DFT results

With r2SCAN+U, we obtain for FeLiF$_4$ (space group Cm) a magnetic moment per atom of 0.0 μB per atom.

With r2SCAN+U, with Eu²⁺ and U = 5 eV, we obtain for Eu$_2$H$_3$Cl (space group P$\bar{3}$m1) an energy position of the first unoccupied 4f state from r²SCAN+U of 8.4 eV and an energy position of the topmost occupied 4f state from r²SCAN+U of -2.0 eV.